Computed values

Formula; Case; Theory; Remark; Result
β-Si3N4(0001) (6.0 NH2/nm², 6.0 NH/nm²); "N atom (in C12H30HfN3; bonded to 2 C and Hf; accepting an H bond from N; one of 3 alike) of the adsorbed product of the step N-H* + Hf(NEt2)4 → N-Hf(NEt2)3* + HNEt2, areal coverage of 0.67 per square nanometer"; r2SCAN ΔSCF on r2SCAN+rVV10 geometries; "its lab check passed, but had no case like this; the product may have lower forms"; "core-level N 1s binding energy (from the vacuum level of the adsorbate-free surface, calibrated to one measured line) 401.22 eV; core-level N 1s binding-energy shift (relative to the substrate's own line) 0.80 eV; initial-state part of the N 1s shift (relative to the substrate's own line) 0.65 eV; final-state (screening) part of the N 1s shift (relative to the substrate's own line) 0.15 eV"
dehydrated a-SiO2 surface carrying free OH groups (1.4 per nm²) alongside strained, exposed Si atoms; "N atom (in C3H8N; bonded to 2 C, and to Si of the surface) of reacted Hf(NEtMe)4 (split into C6H16HfN2 (on O and Si) and 2 × C3H8N (on Si)), areal coverage of 0.69 per square nanometer"; HSE06 ΔSCF on r2SCAN+rVV10 geometries; "its lab check passed, but had no case like this; one small patch, and a learned potential made the glass; the surface is metastable, as it has a lower form; other products may be lower"; core-level N 1s binding energy (from the vacuum level of the adsorbate-free surface, calibrated to one measured line) 403.80 eV